Crystal & Symmetry & System & Method & Result \\
\hline
LaIr2PdAl4 & R-3m & - & BLYP & DOS within ~0.2 eV of EF 0.417 states/eV per atom \\
tetragonal Sc5Bi4Se (100) surface & I4/mmm & 8.3 Å film & DFT (r2SCAN) & DOS within ~0.2 eV of EF 0.452 states/eV per atom \\
monoclinic MgV2O6 & C2/c & - & hybrid DFT (HSE06) & calculated band-gap energy 4.60 eV \\
YAu & - & (100) slab, about 11 Å thick, with Ag for the outermost Au & hybrid DFT (HSE06) & work function Φ 3.26 eV \\